Compound; Symmetry; Case; Functional; Remark; Electron band mass [mₑ]
CsH2SbO4; P21, monoclinic; (001)-plane biaxial strain: -1.5%; revPBE; -; 0.73
In2ScAlN4; Cm; +2% uniaxial strain along [100], other dimensions held; GGA-PBE; -; 0.17
manganese metatitanate-II; -; under biaxial strain of +3% in the (0001) plane, other dimensions fixed; GGA-PBE; doubtful; 2.70
Zr3Ge3N8; R3; +2% biaxial strain in the (0001) plane, other dimensions held; GLLB-SC; -; 0.76
MgZn4O5; C2/m, monoclinic; +2.25% strain applied along the [001] axis; r²SCAN; -; 0.24
PtBrCl; Cc, monoclinic; -; LDA; -; 0.57
Pb2BiTaO6; Pmm2, orthorhombic; -; LDA; -; 0.51
HfZrC2O8; I-4m2; -; GGA-PBEsol; -; 1.68
As2Te2S; R3m, rhombohedral; -; LDA; doubtful: the gap is so narrow that the bands may be inverted; 0.06
hexagonal boron nitride; -; uniaxial strain ∥ [11-20]: -3%, transverse dimensions constant; LDA; -; 0.51
Mo4Se7Te; Cm, monoclinic; +2% strain applied along the [001] axis; GFN1-xTB (tight binding); -; 0.83
LuAgSe2; P212121, orthorhombic; -; mBJ; -; 0.66
Ti2ZrSnO8; I-4, tetragonal; +1.2% strain applied along the [001] axis; GGA-PBEsol; -; 1.19
In6P5As; P3m1, trigonal; -; GGA-PBE; -; 0.04
ScSbSeTe2; P21/m, monoclinic; -; GGA-PBEsol; -; 0.80
SrCu2TiSe4; Ama2, orthorhombic; -; GGA-PBE; -; 1.15
Ag3PS4 (silver orthothiophosphate); Pmn21, orthorhombic; (001)-plane biaxial strain: +3.6%; r²SCAN; -; 0.25
LaLuTaNbO8; P2, monoclinic; under biaxial strain of +2% in the (010) plane, other dimensions fixed; LAK; -; 2.57
Mg4SnSiO8; F-43m, cubic; -; r²SCAN; -; 0.35
MgZnO2; Cm, monoclinic; uniaxial strain ∥ [001]: +4.5%, transverse dimensions constant; GGA-PBE; -; 0.25
MnO2 (manganese(IV) oxide); P42nm, tetragonal; at a pressure of 12 GPa; GGA-PBE; -; 1.35
SnSi4C5; R3m, rhombohedral; +0.75% shear deformation between [1-100] and [0001]; GGA-PBE; -; 0.39
Mo2TeS3; Cm, monoclinic; uniaxial strain ∥ [001]: +3%, transverse dimensions constant; PBE+D3(BJ); -; 0.64
GeSi2O6; C2, monoclinic; uniaxial strain ∥ [001]: +2.4%, transverse dimensions constant; LDA; -; 0.60